DFT results

[r2SCAN] BaMnS3 (space group P6_3/mmc), AFM, alternating (0001) planes (remark: doubtful: it includes the strain energy of another functional's geometry): energy relative to the ferromagnetic start = -25.06 meV per Mn atom